At the r²SCAN+rVV10 level, a bilayer of WSSe (Se-W-S from the bottom) on WSe2 with its upper layer shifted 1/6 of the cell's long diagonal from AbA AcA stacking (sites lettered from the bottom, anions in capitals, strained to a common lattice, AbA BaB is at 1/3) (remark: not checked against measurements) shows an energy relative to AbA BaB stacking of 45.02 meV per unit cell, a vdW gap d_vdW (atomic plane to atomic plane) of 3.620 Å and an electrostatic potential offset between vacuum plateaus (top minus bottom) of -700.7 mV.